{"compound": "Hg4BeSe5", "space_group": "I-4", "method": "r²SCAN+rVV10", "bulk modulus B_0 [GPa]": 58}
{"compound": "CdGa9Sb9Se", "space_group": "R3m", "method": "r²SCAN with independent particles and HSE06's gap", "variation of the optical absorption onset with polarisation [eV]": 0.08, "high-frequency dielectric constant ε_∞ in the independent-particle approximation": 12.50, "photovoltaic efficiency limit for an absorber thickness of 500 nm [%]": 21.6, "linear absorption coefficient at a wavelength of 589 nm [per μm]": 11.98}
{"compound": "trigonal Hf₃NaS₆", "space_group": "P-3m1, trigonal", "method": "r²SCAN+rVV10", "ρ_calc [g/cc]": 5.91, "ΔE vs. competing phases [meV/atom]": 26, "cohesive energy [eV/atom]": 5.72, "N(E_F) [per eV per atom]": 0.28}
{"compound": "tetragonal Zn₂La₄O", "space_group": "I4/mmm, tetragonal", "method": "r2SCAN", "λ_ep⟨(ħω)²⟩ in r²SCAN, including any correction for spin–orbit coupling [meV²]": 50, "ω_log (r2SCAN, with any SOC correction) [meV]": 10.8}
{"compound": "CsCl-type BiTb", "method": "Meep, on r²SCAN", "polarization extinction ratio (PER) of the wire grid at 193 nm [dB]": 10.8, "193 nm transmittance as a wire-grid polarizer [%]": 25}
{"compound": "orthorhombic CuHo₂KSe₄ (130) surface", "space_group": "Cmcm, orthorhombic", "method": "r2SCAN", "remark": "4f levels left out", "VBM depth below vacuum [eV]": 4.52}
{"compound": "rhombohedral MgBi₂Te₄", "space_group": "R-3m, rhombohedral", "method": "HSE06", "calculated band gap E_g [eV]": 1.01}
{"compound": "WC-type MoN", "space_group": "P-6m2, hexagonal", "method": "G0W0 from r²SCAN", "G0W0 quasiparticle lifetime of electrons 2 eV above the Fermi level [fs]": 4.3, "electron IMFP at 2 eV (G0W0) [nm]": 1.5, "electron IMFP at 5 eV (G0W0) [nm]": 0.5, "G0W0 hole lifetime at 2 eV [fs]": 10.6, "G0W0 hole inelastic mean free path at 2 eV [nm]": 3.9}